Computed values

crystal & symmetry & system & theory & remark & result \\
\hline
manganese at the coincidence-lattice interface between Mo(110) and bcc Ta(110) & - & 0.63 nm² of interface per solute atom, supercell with 9:8 surface cells, rotation angle 19.5°, in-plane strains in Ta of 1.1% and 1.1% & DFT (PBEsol) & the same calculation in r2SCAN missed its lab check; an idealized interface, with no sites tried inside the Ta; an atom of the conductor has entered the other material & Rice-Wang strengthening energy per solute atom (positive = strengthening, negative = embrittling), solute remaining on the Mo surface 0.01 eV \\
NH2N(ads) → NHN(ads) + H(ads) on the Ru(10-11) surface & - & - & harmonic transition-state theory on rev-vdW-DF2 & this method missed its lab check on barriers & log10 of the forward rate coefficient in s⁻¹ at 200 °C 5.6; log10 of the forward rate coefficient in s⁻¹ at 300 °C 6.6; log10 of the forward rate coefficient in s⁻¹ at 400 °C 7.4; log10 of the site-normalized backward rate constant in s⁻¹ at unit coverages, 300 °C 0.4 \\
dehydrated a-SiO2 surface carrying free OH groups (1.4 per nm²) alongside strained, exposed Si atoms & - & surface Si atom (bonded to 4 O, and to O of the adsorbate; 1.5 Å below the adsorbate-free surface's top heavy atom) beside intact adsorbed acetone, adsorbed at a surface density of 0.69 × 10¹⁴ per cm² & r2SCAN on r2SCAN+rVV10 geometries & one small patch, and a learned potential made the glass; the surface is metastable, as it has a lower form; at best metastable, as a reacted form is lower & initial-state Bader charge of Si (no core hole) 3.23 e; Bader charge of Si with the core hole (hole charge included) 3.35 e \\
ferroelectric orthorhombic hafnium oxide & - & Hf-site Si complexed with Hf-site Si, defect charge 0, C1 point symmetry & HSE06 at r2SCAN's lattice & - & mean distance from Si to 2 O neighbours (for the defect's Si with the shorter distance to its nearest O, 96-site cell) 1.706 Å; mean distance from Si to 3 O neighbours (for the defect's Si with the longer distance to its nearest O, 96-site cell) 1.741 Å \\
Ir(111), with a quarter layer of O in fcc hollows (2×2) & - & C atom (bonded to 3 H and C; one of 3 alike) of intact adsorbed dicobalt hexacarbonyl tert-butylacetylene, coverage 0.98 per nm² & RPBE ΔSCF on r2SCAN+rVV10 geometries & not checked against measurements; at best metastable, as a reacted form is lower & core-level C 1s binding-energy shift (relative to C bonded to 3 H and C in gaseous CCTBA, after adding the adsorbate-free surface's work function) -1.01 eV \\
gas-phase oxidative addition Ru(PhEt) + NH3 → RuH(PhEt)(NH2) & - & PhEt: ethylbenzene & ωB97M-V//ωB97X-D3(BJ) (ωB97X-V for some structures) & this method missed its lab check on transition metals' reaction enthalpies & 298 K reaction enthalpy -156.6 kJ/mol; reaction free energy ΔG at 100 °C and 1 bar -94.6 kJ/mol; reaction free energy ΔG at 200 °C and 1 bar -77.7 kJ/mol; reaction free energy ΔG at 300 °C and 1 bar -61.0 kJ/mol; reaction free energy ΔG at 400 °C and 1 bar -44.4 kJ/mol \\
the gas-phase dissociative ionization e⁻ + BHCl → BCl⁺ + H + 2 e⁻ & - & - & ωB97M-V//ωB97X-D3(BJ) & not checked against measurements & thermodynamic threshold (T = 0 K) 12.53 eV \\
substitutional selenium on the tungsten sublattice of an unsupported 2H-WSe2 monolayer at 4% tensile biaxial strain & - & - & rev-vdW-DF2 & such values missed their lab check & (+/0) defect level above the top of the valence band -0.17 eV; (+/0) defect level below the bottom of the conduction band 1.26 eV; vacuum-aligned ε(+1/0) -5.59 eV; (0/-) defect level above the top of the valence band 1.14 eV; (0/-) defect level below the bottom of the conduction band -0.05 eV; vacuum-aligned ε(0/-1) -4.28 eV \\
cyclic surface species [C(CH2CH3)(SiI)CHCHCHCH] on the Si termination of CoSi2(111) & - & - & rev-vdW-DF2 & this method missed its lab check & ΔE_f [CH4(g)/SiH4(g)/HI(g)/H2(g) reference] 4.98 eV \\
initially bare Si0.5Ge0.5(100), with buckled dimers (p(2×2)), after adsorbing 1.6 HF per nm² & - & reaction HF(g) → HF(surface, split or whole), surface unit cell of 1.23 nm² & RPA@PBEsol//r2SCAN+rVV10 & r2SCAN+rVV10 missed its lab check on metals; one random arrangement of the alloy & ΔE_r averaged over coverage from 0 to this value -2.50 eV \\
loss of iodine from SiI2OCH(CH2N(CH3)2)(CH3)* to form SiIOCH(CH2N(CH3)2)(CH3)* and I* on the Si-terminated (111) facet of NiSi2 & - & - & harmonic transition-state theory on optB88-vdW//rev-vdW-DF2 & the same calculation in rev-vdW-DF2 missed its lab check on barriers & log10 of the forward rate coefficient in s⁻¹ at 200 °C 7.1; log10 of the forward rate coefficient in s⁻¹ at 300 °C 8.1; log10 of the forward rate coefficient in s⁻¹ at 400 °C 8.8; log10 of the site-normalized backward rate constant in s⁻¹ at unit coverages, 300 °C 8.3 \\
HBr(a) → Br(a) + H(a) dissociation step on the Si-terminated Mo3Si(110) facet & - & - & r2SCAN+rVV10//rev-vdW-DF2 & not checked against measurements & ΔE_r (each adsorbed species calculated separately) -1.03 eV \\
isolated neutral Pd–Re atom pair & - & lowest state found, referenced to the free atoms & scalar-relativistic MP2 & not checked against measurements & two-body interaction energy at 0.4 Å separation 7765.4 eV; two-body interaction energy at 1 Å separation 245.0 eV \\
amorphous-phase InGaZnO4 & - & O atom (bonded to 2 In, 1 Ga and 1 Zn; 3.39 Å from the defect) at interstitial H (charge -1; as a hydroxyl; nearest metals Zn at 2.6 Å, Ga at 2.7 Å, In at 2.7 Å, Zn at 2.8 Å and Ga at 2.8 Å) & HSE06 on r2SCAN geometries & such values missed their lab check; a learned potential made the glass; metals trap two of the electrons, and in HSE06 such forms are almost never as stable as charge +1 & oxygen-17 quadrupolar coupling C_Q -2.89 MHz \\
rutile TiO2 with 1 Y for Ti and 1 F for O in 8 formula units & - & lowest arrangement found, stress-free, space group Cm & r2SCAN+rVV10 & not checked against measurements & normalized projection of the VBM onto O atoms 0.97; Ti weight at the conduction band minimum (CBM) 0.95 \\
gaseous AsMe2(NHMe) & - & name: dimethyl(methylamino)arsine & B2GP-PLYP-D3(BJ)//ωB97X-D3(BJ) & not checked against measurements & vertical ionization energy 8.61 eV; adiabatic ionization energy (AIE) 7.49 eV \\
zinc-blende boron nitride & - & N-site C & hybrid DFT (HSE06) & a further charge may be stable; not checked against measurements & maximum stable charge state, q_max 0.00 e; lowest stable defect charge state -1 e \\
a parallel bilayer of InSe in AbbA BccB stacking & - & under a vertical pressure of 4 GPa, sites lettered from the bottom, anions in capitals & optB86b-vdW & not checked against measurements; sensitive to the choice of valence shells & interlayer separation measured between the facing planes of atoms 2.560 Å \\
AlFI* dissociation to AlF* + I* on the NiAl(110) surface exposing both Al and Ni & - & - & RPBE//rev-vdW-DF2 & this method puts whole depositions too far uphill & ΔE_r (each adsorbed species calculated separately) 0.07 eV \\
clean Cu(110) surface after uptake of 11.2 F atoms/nm² & - & reaction 1/2 F2(g) → F(surface), surface unit cell of 0.72 nm² & RPBE//r2SCAN+rVV10 & r2SCAN+rVV10 missed its lab check; a rebuilt layer, which a real surface needn't reach & ΔE_r averaged over coverage from 0 to this value -2.48 eV; ΔE_r averaged over the coverage interval starting at 8.4 nm⁻² and ending at this coverage -2.11 eV \\
Mo (molybdenum) & Im-3m & vacancy-mediated Al diffusion, substitutional on the Mo site, paired with V_Mo & optB86b-vdW on r2SCAN geometries & the same calculation in r2SCAN missed its lab check on differences between solutes & diffusion activation energy at the equilibrium vacancy concentration 4.16 eV; E_a for diffusion at constant c_v 1.26 eV \\
CH3N(ads) → CH3(ads) + N(ads) on the Rh(111) surface & - & - & harmonic transition-state theory on optB88-vdW//rev-vdW-DF2 & the same calculation in rev-vdW-DF2 missed its lab check on barriers & log10 of the forward rate coefficient in s⁻¹ at 200 °C -3.5; log10 of the forward rate coefficient in s⁻¹ at 300 °C -0.5; log10 of the forward rate coefficient in s⁻¹ at 400 °C 1.5; log10 of the site-normalized backward rate constant in s⁻¹ at unit coverages, 300 °C 2.4 \\
Rh adatom on freestanding pristine 1H-MoS2 monolayer, biaxially stretched by 2% & - & - & HSE06+rVV10 on r2SCAN+rVV10 geometries & not checked against measurements & cross-layer diffusion barrier starting at the landing site 2.68 eV \\
gaseous CF3O & - & name: trifluoromethoxy radical & CCSD(T)//ωB97X-D3(BJ) & - & EA (adiabatic) 4.48 eV \\
amorphous In-Ga-Zn oxide (In:Ga:Zn = 2:1:2) & - & In atom (with a share of the trapped electrons; neighbours O at 2.15, 2.19, 2.19 and 2.19 Å; nearest metal Zn at 2.76 Å; 1.76 Å from the defect) at an O vacancy (charge 0; the missing O was bonded to 1 In, 1 Ga and 1 Zn; nearest metals Zn at 1.7 Å, In at 1.8 Å, Ga at 2.4 Å, Zn at 2.9 Å and In at 3.2 Å) & HSE06 on r2SCAN geometries & such values missed their lab check, which had only other elements; a learned potential made the glass & ¹¹⁵In quadrupolar coupling constant C_Q 359 MHz; quadrupole asymmetry parameter η 0.17 \\
the reaction SiCl2N(CH3)2* → N(CH3)2* + SiCl2* on Si-terminated NbSi2(10-12) & - & - & rev-vdW-DF2 & this method missed its lab check & transition-state energy relative to the adsorbed reactant 0.60 eV \\
amorphous In-Ga-Zn oxide (In:Ga:Zn = 2:2:1) & - & Zn atom (bonded to 4 O at 1.93 to 2.05 Å), defect-free, quenched sample 5 & r2SCAN with semicore states & such values missed their lab check; a learned potential made the glass & C_Q(⁶⁷Zn) -12.3 MHz \\
Si–O bond cleavage in SiF3-OSiH3 (SiO2 cluster model) by HF with HCl in aqueous solution & - & 1 M pre-complexed etchant, +3 explicit H2O, associative route & ωB97M-V/SMD//B3LYP-D4 & this method missed its lab check; in ωB97M-V/SMD it lies below a neighboring minimum, so is no barrier from that side & G_rel of the 2nd TS (H transfer, 25 °C, reference: reactants at infinite separation) 30.1 kJ/mol; free-energy change at 25 °C on going from the isolated reactants to the third transition state (formation of the Si-O bond) 29.4 kJ/mol \\
Ti5Si3 (pentatitanium trisilicide) & P6_3/mcm & Sn(i) migration & DFT (r2SCAN) & a structure wasn't relaxed in its final electronic state & magnetic moment of Sn in the lowest-energy state 0.0 Bohr magnetons; relaxation volume in the lowest-energy state 22.2 Å^3; shortest Sn–Ti interatomic distance in the most stable configuration 2.69 Å; shortest Sn–Si interatomic distance in the most stable configuration 3.02 Å \\
amorphous HfO2 MIM capacitor with Pt(111) electrodes & - & Hf atom (bonded to 4 O at 1.94 to 2.14 Å and 1 Pt at 2.63 Å; 2.3 Å into the amorphous HfO2 from the electrode's outer plane) in a stack & LAK ΔSCF on r2SCAN geometries & atoms' shifts narrowly missed their lab check; one small model of the interface; the stack has a lower, rebuilt form; the oxide's binding energies are probably too high & shift in Hf 4f core-electron binding energy (CEBE) on going from HfF4 gas (vacuum-level zero) to the solid (Fermi-level zero) -9.78 eV \\
O3≡Si• dangling bond near the SiO2/Si0.75Ge0.25(110) interface, with the Si0.75Ge0.25 pseudomorphically strained to Si & - & 4.3 Å into the amorphous SiO2 from interface 2, total charge 0, reaction: Si• + NH3 → Si-NH2 + H & r2SCAN + harmonic transition-state theory & one path at one site in one model; the bonds that change differ from those named; an end point may not be fully relaxed; the products have a lower arrangement; only H's modes are counted; no tunnelling; not checked against measurements & k_H/k_D for the reverse reaction at 125 °C 1.2; k_H/k_D for the reverse reaction at 400 °C 1.3 \\
RhSi (rhodium silicide) & Pnma & - & r2SCAN + defect scattering theory & not checked against measurements; this defect holds the excess only above a site fraction of about 4e-11 at 400 °C; only the initial slope, as a whole at.% may add far less & dilute-limit residual resistivity increase per at.% of excess Si, off-stoichiometry accommodated by Si antisites on the Rh sublattice 162 uOhm cm \\